First-principles data

harmonic transition-state theory on optB88-vdW//rev-vdW-DF2 gives Al(CH<sub>3</sub>)<sub>2</sub>_ads + CuI_ads → Al(CH<sub>3</sub>)<sub>2</sub>I_ads + Cu_ads on mixed Al/Cu-terminated θ-CuAl<sub>2</sub>(101) (remark: the same calculation in rev-vdW-DF2 missed its lab check on barriers) a log10 of the site-normalized forward rate constant in s⁻¹ at unit coverages, 200 °C of 8.7, a log10 of the site-normalized forward rate constant in s⁻¹ at unit coverages, 300 °C of 9.1 and a log10 of the site-normalized forward rate constant in s⁻¹ at unit coverages, 400 °C of 9.3. GGA-PBEsol gives the band of the bend of CH bonded to two C and Hf (the 2nd highest in wavenumber of 6 such; one mode per cell) at the reacting site before the step O-H* + (O)2Hf(C5H5)(NMe2)* → (O)3Hf(C5H5)* + HNMe2 (earlier: HfCp(NMe2)3 binds at O-H and loses NMe2 as HNMe2, then the grafted group loses NMe2 as HNMe2 to another O-H) on amorphous SiO<sub>2</sub> with a surface OH density of 4.1 nm⁻² (1.5 nm² surface cell) (remark: such values missed their lab check in r2SCAN+rVV10; one small patch, and a learned potential made the glass) a harmonic wavenumber of 1228 1/cm. rev-vdW-DF2 gives an ordered monolayer of the carboxylic acid C7HF5O2 (R-COOH → RCOO* + ½ H2, R = pentafluorophenyl) on bare Co(0001) (remark: this kind of calculation missed its lab check) a SAM packing density with the lowest energy per adsorbate (2.72 vs 3.17 vs 3.81) of 3.81 molecules/nm². HISS predicts that C-for-O substitution near the interface of a-SiO<sub>2</sub> capping a-InGaZnO<sub>4</sub> (model 2) (at a depth of 3.4 Å in amorphous InGaZnO<sub>4</sub> from interface 2) (remark: one site in one model; a metastable level in HSE06; the defect moves or rebonds away from this site; includes a wider rearrangement of the stack; an unsure charge correction; its depth differs with its charge; the same calculation in HSE06 missed its lab check) has an E<sub>t</sub> − E<sub>v</sub> (+5/+4), a-InGaZnO<sub>4</sub> of 1.50 eV.